Simulation summary

Formula; System; Functional; Remark; Segregation energy from a substitutional site in bulk NiAl (negative if bound) [eV]
Sn→Al substitution (Sn in place of Al) at the Σ3 (112)[11̄0] symmetric tilt GB in CsCl-structure NiAl; substituted for the most compressed Al atom, one solute atom per 0.80 nm² of grain boundary; r2SCAN; not checked against measurements; 0.00